Simulation summary

RuSn$_8$ (space group P-62m) was studied in DFT (PBEsol), where its calculated band gap equals 0.00 eV.